| Formula | Space group | System | Functional | Remark | Result |
|---|---|---|---|---|---|
| monoclinic ZrO$_{2}$ | P2$_{1}$/c, monoclinic | complex of a germanium dopant on a zirconium site and an oxygen interstitial, charge +1, spin 1/2, about C1 symmetry, nucleus: O with 1 O at 1.32 Å and 2 Zr at 2.21 to 2.84 Å, part of the defect and with the most spin | PBEsol on HSE06 geometries | - | ¹⁷O isotropic hyperfine coupling constant -16.5 MHz; ¹⁷O anisotropic HFCC A$_{aniso}$ (A∥ = A$_{iso}$ + 2A_aniso) -68.6 MHz; atomic spin population (Voronoi partitioning) 0.402 electrons |
| amorphous Ga-Zn oxide (Ga:Zn = 1:5) | - | O atom (bonded to 1 Ga and 2 Zn; to 1 Ga and 3 Zn without the defect; 2.70 Å from the defect) at an O vacancy holding two H (charge 0; as two H on metals; the missing O was bonded to 2 Ga and 1 Zn; nearest metals Ga at 1.8 Å, Zn at 2.0 Å, Ga at 2.8 Å, Zn at 3.2 Å and Zn at 3.3 Å) | r2SCAN | not checked against measurements; a learned potential made the glass; includes a lasting rearrangement of the glass; with the core hole its sign may differ | initial-state O 1s core-level binding energy shift relative to the O average in the defect-free film 0.12 eV; change in the atom's initial-state O 1s binding energy on introducing the defect -0.28 eV |